compound	symmetry	system	functional	remark	⁹¹Zr anisotropic hyperfine coupling constant b (A∥ = a + 2b) [MHz]
monoclinic zirconia	P2_1/c	Ni(Zr), charge +2, spin 1, about C1 symmetry, nucleus: Zr with 7 O at 2.03 to 2.38 Å, 2.38 Å from the atom with the most spin	r2SCAN on HSE06 geometries	hardly checked against measurements for such a metal; a lower, rearranged state exists; the isotropic part lacks core polarization; in a test radical the isotropic part was over 25% off the all-electron value	-0.48
ordered Hf0.5Zr0.5O2	Pc	F(O)-Ti(Hf) pair, polar orthorhombic phase, Hf and Zr in alternate (001) planes, charge -1, spin 1, on the O site with 2 Hf and 1 Zr at a mean 2.11 Å, about C1 symmetry, nucleus: Zr with 7 O at 2.05 to 2.26 Å, 3.89 Å from the atom with the most spin	PBEsol on HSE06 geometries	hardly checked against measurements for such a metal; the isotropic part lacks core polarization	-0.31
monoclinic HfO2	P21/c	Y on Hf's site next to Zr on Hf's site, charge +1, spin 1, about C1 symmetry, nucleus: Zr with 7 O at 2.00 to 2.27 Å, part of the defect, 3.65 Å from the atom with the most spin	hybrid DFT (HSE06)	the isotropic part lacks core polarization	-0.08